RbLiMoO4 (space group P31c) was studied in HSE06 hybrid DFT, where its volume equals 18.5 Å³ per atom.

Within SevenNet-l3i5 (machine-learned potential), CaAgAs (space group P-6m2) is found to have a shear modulus (Hill average) of 15.42 GPa, a Young's modulus (Hill average) of 41.84 GPa, an energy relative to the P63mc structure of 77.79 meV/atom, a Poisson's ratio (Hill average) of 0.356, a longitudinal speed of sound in a polycrystal of 3.645 km/s and a transverse speed of sound in a polycrystal of 1.723 km/s.

Sn2BiNbO6 (space group R3) (under uniaxial strain of +4.5% in the [11-20] direction, other dimensions fixed) was studied in rev-vdW-DF2, where its hole mass (harmonic mean over directions) equals 0.725 m_e, its energy relative to the unstrained cell equals 13.58 meV/atom and its uniaxial stress, positive in tension equals 5.627 GPa.

Pu (space group Fddd) ((010) biaxial strain, ε∥ = +3.6%, ε⊥ = 0) was studied in r2SCAN meta-GGA, where its mean distance to the nearest neighbour equals 2.445 Å, its shortest distance from Pu to its first shell of neighbours equals 2.445 Å and its longest distance from Pu to its first shell of neighbours equals 2.445 Å.

Within PET-MAD-S 1.6 (machine-learned potential), SrPtO3 (space group P6_3/mmc) (remark: doubtful: the cell is unstable against strain in DFT) is found to have an elastic constant C11 of 157.2 GPa, an elastic constant C12 of 50.84 GPa, an elastic constant C13 of 40.13 GPa, an elastic constant C33 of 275.9 GPa and an elastic constant C44 of -29.82 GPa.

ordered MnSn0.5Ge0.5 (space group I4mm) ((001) biaxial strain, ε∥ = +3%, ε⊥ = 0) was studied in HISS (remark: doubtful: the cells may be in different spin or electronic states, so their differences needn't come from the stated change), where its density of states within about 0.2 eV of the Fermi level equals 0.169 states/eV per atom, its mean Fermi velocity equals 3.321 10⁵ m/s, its energy relative to the unstrained cell equals -10.71 meV/atom and its mean in-plane stress, positive in tension equals 6.188 GPa.

ZrIr6Al (space group P4/mmm) (uniaxially strained by +2% along [001]) was studied in r2SCAN meta-GGA, where its density of states within about 0.2 eV of the Fermi level equals 0.830 states/eV per atom, its energy relative to the unstrained cell equals 3.919 meV/atom and its uniaxial stress, positive in tension equals 4.061 GPa.

ordered In0.1Ga0.1Al0.8As0.4P0.6 (space group Pm) (biaxially strained by -0.75% in the (001) plane) was studied in r²SCAN50, where its calculated band gap equals 4.16 eV.

HfO2 (space group Pca21) (-2.25% uniaxial strain along [001], other dimensions held) was studied in HSE06 hybrid DFT, where its calculated smallest direct gap equals 6.402 eV, its hole mass (harmonic mean over directions) equals 1.918 m_e and its uniaxial stress, positive in tension equals -9.303 GPa. Experiment gives unstrained HfO2 (phase not stated) a smallest direct gap of 5.9 eV.

Within HSE06 hybrid DFT, Ta3Zn (space group Pm-3n) is found to have a formation energy of 0.09 eV per atom.

Within HSE06 hybrid DFT, Rb4KI5 (space group Immm) is found to have a calculated band gap of 4.93 eV.

Within PET-OMat-S (machine-learned potential), β-Cu2As2O7 (uniaxially strained by +0.8% along [001]) is found to have an energy relative to the unstrained cell of 0.115 meV/atom and a uniaxial stress, positive in tension of 0.364 GPa.

Co4PdCu (space group P-6) was studied in PBEsol+SOC, where its magnetic moment equals 1.17 μB per atom.

ZnAl2SnN4 (space group Pm) was studied in SOGGA11, where its bulk modulus equals 172 GPa.

Within GGA-PBEsol, Zn2InP2 (space group I4/mmm) is found to have a lowest optical phonon at the zone centre (negative if imaginary) of -28.09 cm⁻¹.

Within PBEsol+D3(BJ), Ga3BP4 (space group I-42m) (pressurized to 12 GPa) is found to have a hole mass (harmonic mean over directions) of 0.263 m_e.

MgMn2Hg2Te5 (space group Cm) was studied in GGA-PBEsol, where its volume equals 32.4 Å³ per atom.

Sr3In3Ge2NbO14 (space group P321) was studied in HSE06 hybrid DFT, where its formation energy equals -2.31 eV per atom.

Cd7S6Te (space group R-3m) was studied in r2SCAN meta-GGA, where its density equals 6.126 g/cm³, its mean distance to the nearest neighbour equals 2.752 Å, its lattice constant a equals 3.918 Å, its lattice constant c equals 67.72 Å and its mean distance from the Cd site to its 6 nearest neighbours equals 2.780 Å.

Ga2B2As3Sb (space group P3m1) was studied in PET-OMat-S (machine-learned potential), where its bulk modulus equals 73 GPa.

CH8N4O4Te (space group P-1) was studied in HSE06+D3(BJ), where its electron effective mass equals 0.95 electron masses.

Within HSE06 hybrid DFT, YLuTa2N4O2 (space group Fmm2) (in the LaLuTa2N4O2 lattice) is found to have a calculated smallest direct gap of 2.077 eV and a median energy of the optical transitions of 5.691 eV.

CO2-III (biaxially strained by +1.5% in the (010) plane) was studied in HSE06+D3, where its longest distance from C to its first shell of neighbours equals 1.162 Å and its strain normal to the (010) plane equals -1.126 %.

Magnéli phase W10O29 (shear strain of +1.2% between the [001] and [010] directions) was studied in HSE06 hybrid DFT, where its calculated band gap equals 0.00 eV.